DFT results

4H-carborundum, F-Si pair (F$_\text{i}$–Si$_\text{C}$), hexagonal C site, spin moment 0 μB in charge state +1 and 1 μB in charge state 0, metastable in charge state +1 by HSE06 + one-dimensional multiphonon theory (remark: one charge is never the lowest (negative U); the carrier changes its orbital on the way; one vibration describes it poorly; from an extrapolated curve; other routes probably dominate; such values missed their lab check badly, and real capture can be far faster) -> direct multiphonon-emission cross section for conduction-band electron capture at 300 K, q = +1 2.8e-15 cm², direct multiphonon-emission cross section for conduction-band electron capture at 150 K, q = +1 2.6e-16 cm², direct multiphonon-emission cross section for conduction-band electron capture at 450 K, q = +1 6.6e-15 cm², direct multiphonon rate coefficient for electron capture at T = 300 K into the defect with initial charge q = +1 5.5e-08 cm³/s, apparent activation energy for thermally activated electron capture, from σ$_n$(T) near 300 K, capture at charge +1 0.07 eV
hexagonal gallium mononitride, P-Ca pair (P$_\text{N}$–Ca$_\text{Ga}$), overall spin moment 0 μB when the defect charge is +1, 1 μB when it is 0, metastable arrangement when it is +1 by HISS + one-dimensional multiphonon theory with HSE06 coupling (remark: it has rearranged away from the named sites; a lower electronic state was found; one vibration describes it poorly; other routes probably dominate; such values missed their lab check badly, and real capture can be far faster) -> direct MPE hole capture cross section at 300 K (initial charge 0) 1.9e-22 cm²